Simulation summary

At the r²SCAN+rVV10 level, the clean p(2×2)-reconstructed Si(100) surface with asymmetric (buckled) dimers after uptake of 3.4 F atoms/nm² (1.18 nm^2 surface supercell) (remark: from a provisional projection) shows a mean F-Si ICOHP for added fluorine bonded to 1 Si of -8.07 eV and an ICOBI bond index of the F–Si bonds, averaged over added F with Si coordination number 1 of 0.66. According to r²SCAN+rVV10, the α-quartz SiO₂(0001) surface bearing 9.7 geminal silanols per nm², with 9.7 OH per nm² then replaced by F (1.44 nm^2 surface supercell) (remark: from a provisional projection) has a mean F-Si ICOHP for added fluorine bonded to 1 Si of -9.21 eV and an ICOBI bond index of the F–Si bonds, averaged over added F with Si coordination number 1 of 0.69.